r²SCAN predicts that H interstitial in 1:1:2 (In:Ga:Zn) amorphous In-Ga-Zn oxide (charge 0, with H bonded to Zn at 1.65 Å, Zn at 2.11 Å, and 2.37 Å from the nearest O) (remark: a learned potential made the glass) has a H Bader charge of -0.18 e.
r²SCAN gives H_O in a-InGaO (In:Ga = 1:5) (charge 0, with H bonded to Ga at 1.58 Å, and 2.60 Å from the nearest O) (remark: a learned potential made the glass) a H Bader charge of -0.42 e.
r²SCAN predicts that an O vacancy holding one H in amorphous InGaZnO4 (charge 0, with H bonded to Ga at 1.59 Å, Zn at 1.88 Å, and 2.64 Å from the nearest O) (remark: a learned potential made the glass) has a H Bader charge of -0.43 e.
r²SCAN predicts that an O vacancy holding one H in amorphous Ga2O3 (charge 0, with H bonded to Ga at 1.67 Å, Ga at 1.97 Å, and 2.50 Å from the nearest O) (remark: a learned potential made the glass) has a H Bader charge of -0.45 e.
r²SCAN predicts that (111) cleavage through a layer of interstitial H in Si (Fd-3m) (1.95 H per nm² or 1 per 4 primitive cells of the plane, neutral cell, cut between atomic planes 2.36 Å apart, with H in the crystal before cleaving) (remark: may be of another magnetic state) has a H Bader charge of -0.69 e, a minimum H-Si distance of 1.628 angstrom and a dilation normal to the plane of the sheet of 0.13 angstrom.
r²SCAN predicts that interstitial hydrogen at an intrinsic stacking fault on the (111) plane of CdTe (F-43m) (charge +1) has a Bader charge on H at the most stable fault site of -0.23 e, a distance between hydrogen and its closest atom at the energetically most favorable site in the fault of 1.672 angstrom, a hydrogen Bader net charge away from the fault (bulk-like site) of -0.24 e and a H nearest-neighbour distance far from the fault plane of 1.673 angstrom.
r²SCAN gives interstitial hydrogen diffusion in Ti2N (P4_2/mnm) (at the highest saddle for diffusion in three dimensions, H next to 4 Ti and 2 N) a H Bader charge of -0.65 e and a Bader atomic volume of hydrogen of 4.6 Å^3.
r²SCAN predicts that an O vacancy holding one H in amorphous In-Ga-Zn oxide (In:Ga:Zn = 5:1:3) (charge 0, with H bonded to Zn at 1.62 Å, Zn at 1.68 Å, and 2.51 Å from the nearest O) (remark: a learned potential made the glass) has a H Bader charge of -0.44 e.